⅔ H + ⅓ Br on Si(111) at −2% strain
functional: VASP (PBE)
remark: counted from the hydrogen-terminated face
induced surface stress Δσs: -0.0216 N/m